Calculated properties

Crystal, System, Functional, Remark, Result
reaction Ru(Me-amd)2(CO)2* → Ru(Me-amd)(CO)2* + Me-amd* on Ru(10-15) precovered with 5.9 NH per nm², "1.69 nm² cell, Me-amd: N,N'-dimethylacetamidinate", r²SCAN+rVV10//rev-vdW-DF2, "the same calculation in rev-vdW-DF2 missed its lab check on clean surfaces' barriers; the layer rearranges into a higher form than its reference, and a lower one may exist; the search may have missed a lower arrangement of the layer", "activation barrier relative to the adsorbed reactant 0.33 eV; E_TS relative to the gas-phase reactant -3.27 eV; TS energy shift, covered minus clean surface, gas-referenced 3.05 eV"
reaction HI* → H* + I* on Ir(111) precovered with 3.1 acac per nm², "1.61 nm² cell, acac: acetylacetonate", optB88-vdW//rev-vdW-DF2, "the same calculation in rev-vdW-DF2 missed its lab check on clean surfaces' barriers; the layer has a lower arrangement that the search missed; the barrier may be far too high, as the path may not begin at the reactant's lowest pose; the layer rearranges into a higher form than its reference, and a lower one may exist; the search may have missed a lower arrangement of the layer; the saddle is mainly another motion than the bond's breaking", activation barrier relative to the adsorbed reactant 0.71 eV; E_TS relative to the gas-phase reactant 0.39 eV
CH3CHCH* → CH2CHCH* + H* on Rh(100), -, optB88-vdW//rev-vdW-DF2, the same calculation in rev-vdW-DF2 missed its lab check, activation barrier relative to the adsorbed reactant 0.35 eV